Simulation summary

detailed balance with unit sticking on optB88-vdW//rev-vdW-DF2 predicts that SiBrCl3 adsorbed on Si-terminated NbSi2(10-12) (remark: the same calculation in rev-vdW-DF2 missed its lab check on binding energies) has a log10 of the desorption rate constant in s⁻¹ at 200 °C of 11.3, a log10 of the desorption rate constant in s⁻¹ at 300 °C of 12.1 and a log10 of the desorption rate constant in s⁻¹ at 400 °C of 12.7.

detailed balance with unit sticking on r²SCAN+rVV10//rev-vdW-DF2 predicts that the SiH3F/Mo(321) adsorption system (remark: the same calculation in rev-vdW-DF2 missed its lab check on binding energies; some starts fell apart, so it may be short-lived) has a log10 of the desorption rate constant in s⁻¹ at 200 °C of -11.9, a log10 of the desorption rate constant in s⁻¹ at 300 °C of -7.0 and a log10 of the desorption rate constant in s⁻¹ at 400 °C of -3.5.

detailed balance with unit sticking on optB88-vdW//rev-vdW-DF2 gives H2O adsorbed on Al/Ni-terminated NiAl(110) (remark: the same calculation in rev-vdW-DF2 missed its lab check on binding energies) a log10 of the desorption rate constant in s⁻¹ at 200 °C of 9.9, a log10 of the desorption rate constant in s⁻¹ at 300 °C of 10.7 and a log10 of the desorption rate constant in s⁻¹ at 400 °C of 11.3.

detailed balance with unit sticking on rev-vdW-DF2 predicts that SiHBr3* on Si-terminated t-MoSi2(112) (remark: this method missed its lab check on binding energies) has a log10 of the desorption rate constant in s⁻¹ at 200 °C of 12.0, a log10 of the desorption rate constant in s⁻¹ at 300 °C of 12.8 and a log10 of the desorption rate constant in s⁻¹ at 400 °C of 13.2.